{"formula": "Pd3AgTe", "sg": "P21/m", "xc": "PET-OMat-S (machine-learned potential)", "mean atomic volume [Å³ per atom]": 17.5}
{"formula": "Y4InSnC2", "sg": "P-6m2, No. 187", "xc": "DFT-PBEsol", "C33 [GPa]": 146.9, "C44 [GPa]": 37.18, "Hill-averaged Poisson ratio": 0.267, "polycrystalline P-wave velocity [km/s]": 4.814, "polycrystalline transverse sound velocity [km/s]": 2.713, "Debye temperature from elastic constants [K]": 320.5}